r2SCAN meta-GGA gives FeAlO3 in R3c, No. 161 a maximum atomic magnetic moment μ_max of 3.77 Bohr magnetons, a net magnetization of 0.00 T and an energy of the lowest non-ferromagnetic order relative to the ferromagnetic state of -213 meV per magnetic atom. In the lab, FeAlO3 (orthorhombic, Pna21) shows a saturation moment per atom of 0.08 μB (powder, approximate, spontaneous magnetization per Fe).
r2SCAN meta-GGA gives α-Pt2Si a bulk modulus of 228 GPa.
AFQMC on the volume (with the RPA's size correction) predicts that MgAl2GeN4 in I-42m, No. 121 has a bulk modulus K calculated with AFQMC of 188.1 GPa, a V0 (AFQMC) of 11.14 Å³ per atom and an AFQMC volume correction of 0.9 %.
r2SCAN meta-GGA gives Th3AlC3 in P4/mmm, No. 123 a bulk modulus of 134 GPa.
r2SCAN meta-GGA gives the V6GeP (201) surface in Pm-3, No. 200 a vacuum work function of 4.40 eV.
r2SCAN+U gives Li4Ni3Ti3Nb2O16 in P1, No. 1 a calculated density of 4.35 g/cm^3 and an energy relative to the most stable decomposition products of 36 meV atom⁻¹.
r2SCAN+rVV10 predicts that the rhombohedral BiAlO3 (11-20) surface in R3c, No. 161 (remark: perhaps lowered by a distortion) has a specific surface energy of 1.27 J m⁻².
r2SCAN+DMFT at 600 K with a fixed double counting gives Mo3CoB3 in Cmcm, No. 63 a magnetic-ion share of the DMFT DOS at the gap edge where that share is smaller (0 if gapless or if a wide band sets the gap) of 0.00 %.
r2SCAN meta-GGA predicts that KCu2VS4 in Ama2 has an enthalpy of formation of -0.97 eV atom⁻¹.
rev-vdW-DF2 predicts that Sb3Te2S in P-3m1, No. 164 has a calculated density of 6.00 g/cm^3, an energy relative to the most stable decomposition products of 7 meV atom⁻¹ and a DOS at EF of 0.01 per eV per atom.
r2SCAN meta-GGA gives GdH2 in Fm-3m a calculated density of 7.15 g/cm^3, an energy relative to the most stable decomposition products of -22 meV atom⁻¹, a cohesion energy of 3.64 eV atom⁻¹ and a DOS at EF of 0.23 per eV per atom. As measured, it has a density of 7.08 g/cm³.
r2SCAN meta-GGA predicts that the CaZrSi2O7 (001) surface in C2, No. 5 has a specific surface energy of 1.85 J m⁻².
r2SCAN meta-GGA gives Mg2RuH6 in Fm-3m, No. 225 a calculated band-gap energy of 3.51 eV.
derived from the RPA on the spins' coupling (on r2SCAN+U's orbitals) gives CoHPO3·H2O in Pca21 (remark: too small to rank the orders) an EFM − E_AFM for the lowest antiparallel configuration (RPA) of 0.5 meV per magnetic atom.
r2SCAN meta-GGA predicts that orthorhombic BeSiN2 in Pna21, No. 33 has a calculated density of 3.24 g/cm^3, an energy relative to the most stable decomposition products of -143 meV atom⁻¹ and a cohesion energy of 5.91 eV atom⁻¹. When it is measured, the density is 3.24 g/cm³ (298 K, X-ray).
r2SCAN meta-GGA predicts that the BaSrCaMoO6 (100) surface in F-43m, No. 216 (remark: perhaps lowered by a distortion) has a specific surface energy of 0.98 J m⁻².